r²SCAN+U run on O7SrV3 [No. 59], neutral O monovacancy, Wyckoff position 2b (0.25, 0.75, 0.11), in the O-rich limit finished: energy of formation = 4.67 eV
DFT-r2SCAN run on AlCoLa3S7 [No. 173], neutral S monovacancy, S-rich growth conditions, 6c site at fractional coordinates (0.1, 0.58, 0.28) finished: energy of formation = 1.78 eV
DFT-r2SCAN run on Ag6SiO4(SeO4) [I41/amd], neutral Si vacancy, Si-rich finished: energy of formation = 11.92 eV
DFT-r2SCAN run on cementite-type BFe3, neutral Fe monovacancy, 8d site (0.18, 0.06, 0.65), Fe-rich conditions finished: energy of formation = 1.92 eV
DFT-r2SCAN run on monoclinic Cr3Se4 [No. 12], neutral Se monovacancy, under Se-rich conditions, 4i site with fractional coordinates 0.12, 0, 0.45 finished: energy of formation = 2.60 eV
DFT-r2SCAN run on rock-salt NTi, neutral Ti monovacancy, under titanium-rich conditions finished: energy of formation = 3.04 eV
DFT-r2SCAN run on BaAl4O7 [Pnma], neutral Ba vacancy, Ba-rich finished: energy of formation = 11.09 eV
DFT-r2SCAN run on Cu2CdGeSeS3 [Cm], neutral Se vacancy, Se-rich finished: energy of formation = 1.95 eV
r²SCAN+rVV10 run on CuAlCr4Te8 [F-43m], neutral Cu vacancy, Cu-rich finished: energy of formation = 0.22 eV
DFT-r2SCAN run on BiO7Y3 [No. 2], neutral Y monovacancy, under Y-rich conditions, 2i site with fractional coordinates 0.27, 0.48, 0.39 finished: energy of formation = 12.47 eV
DFT-r2SCAN run on WN [Pm-3m], neutral W vacancy, W-rich finished: energy of formation = 4.18 eV
DFT-r2SCAN run on Sc2FeSi2 [C2/m], neutral Sc vacancy, site 4i at 0.19 0 0.11, Sc-rich finished: energy of formation = 3.39 eV
DFT-r2SCAN run on CGaSc3 [No. 221], neutral Sc monovacancy, under scandium-rich conditions finished: energy of formation = 4.32 eV
DFT-r2SCAN run on CaCu4P2 [No. 136], neutral Ca monovacancy, under calcium-rich conditions finished: energy of formation = 3.43 eV
r²SCAN+U run on F4FeMg [No. 15], neutral Mg monovacancy, under magnesium-rich conditions finished: energy of formation = 7.10 eV
DFT-r2SCAN run on BaO12Ru6 [No. 85], neutral Ba monovacancy, Ba-rich growth conditions, 2c site at fractional coordinates (0.25, 0.25, 0.71) finished: energy of formation = 6.65 eV
DFT-r2SCAN run on CaNi4Sn2 [No. 140], neutral Ni monovacancy, under nickel-rich conditions finished: energy of formation = 0.49 eV
DFT-r2SCAN run on B4MoTh [No. 65], neutral Th monovacancy, under thorium-rich conditions finished: energy of formation = 4.85 eV
r²SCAN+rVV10 run on BaSb2Zn2 [No. 62], neutral Ba monovacancy, under barium-rich conditions finished: energy of formation = 3.39 eV
DFT-r2SCAN run on BaO3Zr [No. 140], neutral O monovacancy, under O-rich growth conditions, 4a site at x = 0, y = 0, z = 0.25 finished: energy of formation = 7.01 eV
DFT-r2SCAN run on Cu2Lu2O5 [No. 33], neutral O monovacancy, under O-rich growth conditions, 4a site at x = 0.12, y = 0.33, z = 0.16 finished: energy of formation = 3.31 eV
DFT-r2SCAN run on PrAgSn [P63mc], neutral Ag vacancy, Ag-rich finished: energy of formation = 0.95 eV
DFT-r2SCAN run on LaCo5P3 [Cmcm], neutral Co vacancy, site 4a at 0 0 0, Co-rich finished: energy of formation = 0.69 eV
DFT-r2SCAN run on GdO2 [No. 12], neutral O monovacancy, under O-rich conditions, 4i site with fractional coordinates 0.42, 0, 0.57 finished: energy of formation = 0.64 eV
DFT-r2SCAN run on Cr2B [Fddd], neutral B vacancy, B-rich finished: energy of formation = 2.69 eV
DFT-r2SCAN run on CN7Ti8 [No. 225], neutral Ti monovacancy, Ti-rich growth conditions, 8c site at fractional coordinates (0.25, 0.25, 0.25) finished: energy of formation = 3.22 eV
DFT-r2SCAN run on Co2Zn11 [No. 217], neutral Zn monovacancy, Zn-rich growth conditions, 8c site at fractional coordinates (0.4, 0.4, 0.4) finished: energy of formation = 0.62 eV
DFT-r2SCAN run on PtP2O7 [P21/c], neutral P vacancy, site 4e at 0.07 0.18 0.32, P-rich finished: energy of formation = 11.07 eV
DFT-r2SCAN run on BaF6Hf [No. 67], neutral Hf monovacancy, under hafnium-rich conditions finished: energy of formation = 22.84 eV
DFT-r2SCAN run on Hf5Si3 [No. 193], neutral Hf monovacancy, Wyckoff 4d, x = 1/3, y = 2/3, z = 0, hafnium-rich growth finished: energy of formation = 2.41 eV
r²SCAN+rVV10 run on Ba3P4 [No. 43], neutral P monovacancy, Wyckoff position 16b (0.1, 0.17, 0.98), in the P-rich limit finished: energy of formation = 1.71 eV
DFT-r2SCAN run on Al11NO15 [No. 1], neutral N monovacancy, under nitrogen-rich conditions finished: energy of formation = 6.34 eV